compound  symmetry  functional  result
GeO2N  Pm  r2SCAN+rVV10  elastic tensor component C44 6.3 GPa; elastic tensor component C55 10.7 GPa; elastic tensor component C66 14.5 GPa; elastic tensor component C15 1.5 GPa; elastic tensor component C25 3.3 GPa; elastic tensor component C35 -2.1 GPa
C12H22ClNO4  P2_1, No. 4  r2SCAN+rVV10  elastic tensor component C11 26.2 GPa; elastic tensor component C12 13.3 GPa; elastic tensor component C13 10.8 GPa; elastic tensor component C22 20.2 GPa; elastic tensor component C23 11.0 GPa; elastic tensor component C33 19.7 GPa
PtCu4Au3  I4/mmm, No. 139  r2SCAN  elastic tensor component C11 234 GPa; elastic tensor component C12 142 GPa; elastic tensor component C13 153 GPa; elastic tensor component C33 189 GPa; elastic tensor component C44 73.6 GPa; elastic tensor component C66 62.3 GPa
Pt2Ag2Au3  C2/m, No. 12  r2SCAN  elastic tensor component C11 210 GPa; elastic tensor component C12 120 GPa; elastic tensor component C13 126 GPa; elastic tensor component C22 251 GPa; elastic tensor component C23 137 GPa; elastic tensor component C33 223 GPa
Cu2AlF6  Pnnm, No. 58  r2SCAN  elastic tensor component C11 52.9 GPa; elastic tensor component C12 24.8 GPa; elastic tensor component C13 58.1 GPa; elastic tensor component C22 88.0 GPa; elastic tensor component C23 46.8 GPa; elastic tensor component C33 140 GPa
Cu3Mn4S8  Cm, No. 8  r2SCAN  elastic tensor component C11 105 GPa; elastic tensor component C12 44.3 GPa; elastic tensor component C13 48.9 GPa; elastic tensor component C22 136 GPa; elastic tensor component C23 42.8 GPa; elastic tensor component C33 117 GPa
MgPdF6  P-31c, No. 163  r2SCAN  elastic tensor component C11 76.1 GPa; elastic tensor component C12 24.1 GPa; elastic tensor component C13 37.3 GPa; elastic tensor component C33 108 GPa; elastic tensor component C44 49.4 GPa; elastic tensor component C15 -2.9 GPa
Sc2Pt2Ga  Immm  r2SCAN  elastic tensor component C11 237 GPa; elastic tensor component C12 105 GPa; elastic tensor component C13 107 GPa; elastic tensor component C22 314 GPa; elastic tensor component C23 69.2 GPa; elastic tensor component C33 186 GPa
C12H10Cl3N2Sb  P-1, No. 2  r2SCAN+rVV10  elastic tensor component C44 1.6 GPa; elastic tensor component C55 2.7 GPa; elastic tensor component C66 33.3 GPa; elastic tensor component C14 1.4 GPa; elastic tensor component C15 0.9 GPa; elastic tensor component C16 35.6 GPa
CuFeTeO6  P4_2nm, No. 102  r2SCAN+U  elastic tensor component C11 252 GPa; elastic tensor component C12 165 GPa; elastic tensor component C13 138 GPa; elastic tensor component C33 406 GPa; elastic tensor component C44 106 GPa; elastic tensor component C66 174 GPa
Ag5Al4  P-1, No. 2  r2SCAN  elastic tensor component C45 -0.4 GPa; elastic tensor component C46 -11.0 GPa; elastic tensor component C56 0.4 GPa
CrV(P2O7)2  P1, No. 1  r2SCAN+U  elastic tensor component C24 -2.3 GPa; elastic tensor component C25 -4.4 GPa; elastic tensor component C26 19.2 GPa; elastic tensor component C34 -2.5 GPa; elastic tensor component C35 -4.7 GPa; elastic tensor component C36 31.0 GPa
Mn3FeCr8O16  Cm, No. 8  r2SCAN+U  elastic tensor component C46 -21.3 GPa
Ca3Au2Si4  C2/m, No. 12  r2SCAN  elastic tensor component C11 104 GPa; elastic tensor component C12 59.4 GPa; elastic tensor component C13 49.3 GPa; elastic tensor component C22 143 GPa; elastic tensor component C23 66.0 GPa; elastic tensor component C33 121 GPa
Ba3ScMo2O9  Cm  r2SCAN+U  elastic tensor component C44 96.9 GPa; elastic tensor component C55 98.4 GPa; elastic tensor component C66 93.0 GPa; elastic tensor component C15 -2.4 GPa; elastic tensor component C25 4.1 GPa; elastic tensor component C35 5.0 GPa
Sr2Ir4GeAs3  P-4m2, No. 115  r2SCAN  elastic tensor component C11 206 GPa; elastic tensor component C12 104 GPa; elastic tensor component C13 107 GPa; elastic tensor component C33 226 GPa; elastic tensor component C44 67.3 GPa; elastic tensor component C66 56.0 GPa
ZnCrO(AsO4)  Pnma, No. 62  r2SCAN+U  elastic tensor component C11 73.0 GPa; elastic tensor component C12 81.3 GPa; elastic tensor component C13 27.6 GPa; elastic tensor component C22 167 GPa; elastic tensor component C23 93.2 GPa; elastic tensor component C33 193 GPa
C6H6AgClN4O4  P-1, No. 2  r2SCAN+rVV10  elastic tensor component C44 13.1 GPa; elastic tensor component C55 12.9 GPa; elastic tensor component C66 8.3 GPa; elastic tensor component C14 1.4 GPa; elastic tensor component C15 2.5 GPa; elastic tensor component C16 0.5 GPa
K2ZnH4  Pnma, No. 62  r2SCAN  elastic tensor component C44 13.1 GPa; elastic tensor component C55 13.9 GPa; elastic tensor component C66 14.0 GPa
C18H28FeN14O2Se2  P-1  r2SCAN+rVV10  elastic tensor component C11 29.9 GPa; elastic tensor component C12 11.3 GPa; elastic tensor component C13 14.6 GPa; elastic tensor component C22 28.8 GPa; elastic tensor component C23 9.6 GPa; elastic tensor component C33 32.6 GPa
ScW2Mn9  C2, No. 5  r2SCAN  elastic tensor component C44 77.4 GPa; elastic tensor component C55 70.4 GPa; elastic tensor component C66 77.3 GPa; elastic tensor component C15 -1.6 GPa; elastic tensor component C25 -0.3 GPa; elastic tensor component C35 -1.6 GPa
MoPtSi  Pnma, No. 62  r2SCAN  elastic tensor component C44 98.0 GPa; elastic tensor component C55 88.4 GPa; elastic tensor component C66 136 GPa
La3MgPt2AuIn2  Amm2  r2SCAN  elastic tensor component C11 116 GPa; elastic tensor component C12 74.0 GPa; elastic tensor component C13 75.6 GPa; elastic tensor component C22 118 GPa; elastic tensor component C23 51.5 GPa; elastic tensor component C33 110 GPa
Mg2In3Sn2  P-1  r2SCAN  elastic tensor component C24 -2.0 GPa; elastic tensor component C25 3.0 GPa; elastic tensor component C26 1.1 GPa; elastic tensor component C34 2.2 GPa; elastic tensor component C35 -0.1 GPa; elastic tensor component C36 0.9 GPa
Pt5GaP  P4/mmm, No. 123  r2SCAN  elastic tensor component C11 314 GPa; elastic tensor component C12 234 GPa; elastic tensor component C13 170 GPa; elastic tensor component C33 355 GPa; elastic tensor component C44 64.3 GPa; elastic tensor component C66 136 GPa
Ti5O8  P1  r2SCAN+U  elastic tensor component C45 1.2 GPa; elastic tensor component C46 2.2 GPa; elastic tensor component C56 -3.5 GPa
Ca8AgAl2  Immm, No. 71  r2SCAN  elastic tensor component C11 50.2 GPa; elastic tensor component C12 18.4 GPa; elastic tensor component C13 17.7 GPa; elastic tensor component C22 36.5 GPa; elastic tensor component C23 15.7 GPa; elastic tensor component C33 45.2 GPa
SrInAsO  P6_3mc, No. 186  r2SCAN  elastic tensor component C11 114 GPa; elastic tensor component C12 44.7 GPa; elastic tensor component C13 33.7 GPa; elastic tensor component C33 77.3 GPa; elastic tensor component C44 28.9 GPa
CaZnMn3Si5O15  P-1, No. 2  r2SCAN+U  elastic tensor component C45 -5.5 GPa; elastic tensor component C46 -7.1 GPa; elastic tensor component C56 3.5 GPa
NbVF6  P-1, No. 2  r2SCAN+U  elastic tensor component C24 19.8 GPa; elastic tensor component C25 -3.1 GPa; elastic tensor component C26 -4.5 GPa; elastic tensor component C34 -4.0 GPa; elastic tensor component C35 -2.7 GPa; elastic tensor component C36 -1.4 GPa
P2-NaCoO2  P6_3/mmc, No. 194  r2SCAN+U  elastic tensor component C11 354 GPa; elastic tensor component C12 97.0 GPa; elastic tensor component C13 69.5 GPa; elastic tensor component C33 265 GPa; elastic tensor component C44 67.7 GPa
Ba3Ag3In8  Immm, No. 71  r2SCAN  elastic tensor component C11 85.2 GPa; elastic tensor component C12 27.9 GPa; elastic tensor component C13 21.5 GPa; elastic tensor component C22 55.5 GPa; elastic tensor component C23 34.3 GPa; elastic tensor component C33 69.9 GPa